crystal; system; method; result; measured
β-Ge3N4; under uniaxial strain of +1.6% in the [0001] direction; GLLB-SC; calculated band gap 3.15 eV; -
B3 MgO; -; LDA; calculated lowest direct band-gap energy E_dir 3.709 eV; MgO (Fm-3m): band gap 7.7 eV (approximate)